Simulation summary

Compound	Case	Functional	Remark	Result
Y,Nb-codoped polar orthorhombic HfO2 (Pca2₁) with 6.25% Y and 6.25% Nb on the cation sites	(001)-oriented film, ε = -2% (biaxial), one Hf28Y2Nb2O64 special quasirandom structure, monodomain, x1 along the long cell axis, x3 along P referenced to fluorite	r2SCAN+rVV10	-	clamped-ion piezoelectric constant e33 0.67 C/m²; internal-strain part of the piezoelectric constant e33 -1.49 C/m²; clamped-ion elastic constant C33 465 GPa
amorphous In-Ga-Zn oxide (In:Ga:Zn = 3:2:1)	In atom (neighbours O at 2.04, 2.07, 2.14 and 2.14 Å; H at 2.43 Å; nearest metal Ga at 3.25 Å; 2.43 Å from the defect) at interstitial H (charge 0; as H on metal; nearest metals Ga at 1.9 Å, In at 2.4 Å, In at 2.5 Å, In at 2.6 Å and Ga at 2.9 Å)	HSE06 on r2SCAN geometries	a learned potential made the glass; this method's Ga and In couplings were 30 to 70% too small in two measured radicals; the isotropic part lacks core polarization; this form is never the stable one in HSE06	isotropic ¹¹⁵In hyperfine coupling -129 MHz; principal ¹¹⁵In hyperfine value (smallest in size) -128 MHz; principal ¹¹⁵In hyperfine value (middle in size) -130 MHz; principal ¹¹⁵In hyperfine value (largest in size) -131 MHz
baddeleyite (ZrO2)	point defect Zr_i, charge +1, spin 1/2, about C1 symmetry, nucleus: Zr with 7 O at 2.06 to 2.33 Å and 1 Zr at 2.57 Å, 2.57 Å from the atom with the most spin	HSE06	-	net spin on the atom (in its Voronoi cell) 0.055 electrons; net s spin on the atom (in its PAW sphere) 0.004 electrons; net d spin on the atom (in its PAW sphere) 0.042 electrons
otherwise H-covered Si(001)-2×1 with unrebonded SB steps	reaction SiH3CH3(g) → SiH3* + CH3* (dissociative adsorption) at two neighbouring atoms of a step's edge (bare Si and bare Si), 4.73 nm² cell	HSE06-D3(BJ)//r2SCAN+rVV10	r2SCAN+rVV10 missed its lab check on barriers; a spin crossing wasn't calculated	activation barrier (from the adsorbed state) 1.04 eV; transition-state energy (relative to the separated reactants) 0.63 eV; reverse barrier 3.07 eV; overall barrier (largest rise from any state to a later one) 1.04 eV
gas-phase reaction Zr(NEt2)4 → Zr(NHEt)(NEt2)3 + C2H4	-	transition-state theory on PBE0-D3(BJ)	not checked against measurements	log10 of the high-pressure rate constant in s⁻¹ (200 °C) -15.8; log10 of the high-pressure rate constant in s⁻¹ (300 °C) -10.7; log10 of the high-pressure rate constant in s⁻¹ (400 °C) -7.2
non-crystalline In–Ga–Zn oxide with [In]:[Ga]:[Zn] = 2:1:2	Zn atom (bonded to 4 O; 3.27 Å from the defect) at interstitial H (charge -1; as H on metal; nearest metals Zn at 1.6 Å, Zn at 1.7 Å, Ga at 2.8 Å, Zn at 3.3 Å and Ga at 3.3 Å)	r2SCAN	not checked against measurements; a learned potential made the glass; usually not the lowest form at this charge; without the cell's charged background, about 0.2 eV higher per unit of positive charge; with the core hole its sign may differ	initial-state Zn 1s binding-energy shift (relative to its element's mean in the defect-free film) -0.31 eV; initial-state Zn 1s binding-energy shift (relative to the same atom without the defect) -0.09 eV
the aqueous oxidation of the Si-Si bond of Si(OH)3-SiH3 (a cluster model of silicon) by HO2⁻	6 further explicit waters, etchant at 1 mol/L, multistep oxidation	PBE0-D3(BJ)/SMD//B3LYP-D4	this method missed its lab check	Gibbs energy barrier at 25 °C (largest rise from the reactants or any minimum reached first) 41.7 kJ/mol; log10 of the Eyring rate per bond in s⁻¹ (25 °C, 1 mol/L of etchant) 5.5
Ga/Nb-substituted BaTiO3 in the perovskite structure (1 Ti-site Ga and 1 Ti-site Nb per 8 f.u.)	most stable configuration found, cell and ions fully relaxed, Cm symmetry	r2SCAN+rVV10	not checked against measurements	share of O in the valence band edge 0.99; share of Ti in the conduction band edge 0.69; share of Nb in the conduction band edge 0.21; share of O in the conduction band edge 0.09